Cd(N2H5)2(SO4)2 (space group P-1) by HSE06 -> theoretical band gap 6.40 eV
monoclinic silver gallium telluride (AgGaTe2) (space group P21/c) by r2SCAN+rVV10 -> theoretical band gap 0.87 eV; vs expt.: AgGaTe2 (chalcopyrite, I-42d): band gap 1.32 eV (298 K, direct)
monoclinic Bi3Ca8Sb3 (space group C2) by HSE06 -> theoretical band gap 0.00 eV
triclinic Ti3ScS6 (space group P-1) by HSE06 -> theoretical band gap 0.95 eV
Ag4O3 (space group C2/c) by HSE06 -> theoretical band gap 0.00 eV
triclinic Li2Rb2GeO4 (space group P-1) by HSE06 -> theoretical band gap 5.29 eV
monoclinic UNa5O5 (space group C2/m) by HSE06 -> theoretical band gap 2.91 eV
tetragonal NiCoLaAs2 (space group P4/nmm) by r2SCAN -> theoretical band gap 0.00 eV
orthorhombic Au2Ag2Ca5 (space group Cmce) by r2SCAN -> theoretical band gap 0.00 eV
Co2AsP (space group P21/m) by HSE06 -> theoretical band gap 0.00 eV
Sr(OH)I·4H2O (space group P-1) by HSE06 -> theoretical band gap 4.61 eV
Na2GeS3 (space group P21/c) by HSE06 -> theoretical band gap 3.65 eV
monoclinic RuLiF5 (space group C2/c) by HSE06 -> theoretical band gap 2.69 eV
monoclinic RhPtSr2O6 (space group C2/m) by HSE06 -> theoretical band gap 1.37 eV
SrAu2F8 (space group Pnnm) by HSE06 -> theoretical band gap 4.74 eV
tetragonal dicalcium manganate (Ca2MnO4) (space group I4/mmm) by GW (G0W0@r2SCAN) -> theoretical band gap 2.81 eV